DFT-r2SCAN predicts that Cd3Se3O10 in P21, #4 has an elastic constant C46 of 0.5 GPa.
DFT-r2SCAN predicts that Pd3TiLa2Sb4 in P-4m2, #115 has an elastic constant C11 of 111 GPa, an elastic constant C12 of 78.2 GPa, an elastic constant C13 of 88.2 GPa, an elastic constant C33 of 125 GPa, an elastic constant C44 of 33.7 GPa and an elastic constant C66 of 39.6 GPa.
DFT-r2SCAN predicts that Ta3PdAu in I4mm has an elastic constant C11 of 273 GPa, an elastic constant C12 of 201 GPa, an elastic constant C13 of 167 GPa, an elastic constant C33 of 293 GPa, an elastic constant C44 of 98.6 GPa and an elastic constant C66 of 117 GPa.
DFT-r2SCAN gives La4PNS2 in P2/m, #10 an elastic constant C44 of 63.0 GPa, an elastic constant C55 of 63.4 GPa, an elastic constant C66 of 50.4 GPa, an elastic constant C15 of -19.8 GPa, an elastic constant C25 of 19.7 GPa and an elastic constant C35 of 0.5 GPa.
DFT-r2SCAN predicts that pyrite-type ZnO2 has an elastic constant C11 of 257 GPa, an elastic constant C12 of 118 GPa and an elastic constant C44 of 73.5 GPa.
DFT-r2SCAN gives La2In3Al in Fmmm an elastic constant C11 of 49.3 GPa, an elastic constant C12 of 48.6 GPa, an elastic constant C13 of 47.1 GPa, an elastic constant C22 of 121 GPa, an elastic constant C23 of 33.0 GPa and an elastic constant C33 of 130 GPa.
DFT-r2SCAN predicts that LiNa3TeO5 in P-1, #2 has an elastic constant C11 of 153 GPa, an elastic constant C12 of 39.8 GPa, an elastic constant C13 of 34.1 GPa, an elastic constant C22 of 158 GPa, an elastic constant C23 of 37.9 GPa and an elastic constant C33 of 108 GPa.
DFT-r2SCAN gives M-fergusonite TaDyO4 an elastic constant C11 of 296 GPa, an elastic constant C12 of 87.8 GPa, an elastic constant C13 of 155 GPa, an elastic constant C22 of 252 GPa, an elastic constant C23 of 102 GPa and an elastic constant C33 of 303 GPa.
r2SCAN+U gives Ni5Te2O12 in C2, #5 an elastic constant C11 of 309 GPa, an elastic constant C12 of 84.7 GPa, an elastic constant C13 of 73.7 GPa, an elastic constant C22 of 241 GPa, an elastic constant C23 of 40.2 GPa and an elastic constant C33 of 174 GPa.
DFT-r2SCAN gives Ga5Ir2Y in Immm, #71 an elastic constant C11 of 123 GPa, an elastic constant C12 of 114 GPa, an elastic constant C13 of 78.5 GPa, an elastic constant C22 of 145 GPa, an elastic constant C23 of 104 GPa and an elastic constant C33 of 182 GPa.
DFT-r2SCAN predicts that NbTa5 in Cmmm, #65 has an elastic constant C11 of 284 GPa, an elastic constant C12 of 150 GPa, an elastic constant C13 of 162 GPa, an elastic constant C22 of 283 GPa, an elastic constant C23 of 159 GPa and an elastic constant C33 of 273 GPa.
DFT-r2SCAN gives Ru5Sc6 in Immm, #71 an elastic constant C44 of 19.5 GPa, an elastic constant C55 of 74.6 GPa and an elastic constant C66 of 19.3 GPa.
r2SCAN+rVV10 predicts that La2BC in C2/m, #12 has an elastic constant C46 of 3.3 GPa.
r2SCAN+rVV10 gives Bi2Cs3 in C2/c, #15 an elastic constant C46 of -0.8 GPa.
r2SCAN+rVV10 predicts that IrBa8F2 in C2/m, #12 has an elastic constant C44 of 7.3 GPa, an elastic constant C55 of 5.9 GPa, an elastic constant C66 of 7.9 GPa, an elastic constant C15 of 0.5 GPa, an elastic constant C25 of -0.7 GPa and an elastic constant C35 of 1.1 GPa.
r2SCAN+rVV10 gives CdAl2Cl8 in Pc an elastic constant C44 of 7.5 GPa, an elastic constant C55 of 7.6 GPa, an elastic constant C66 of 6.3 GPa, an elastic constant C15 of 1.2 GPa, an elastic constant C25 of -1.1 GPa and an elastic constant C35 of -0.3 GPa.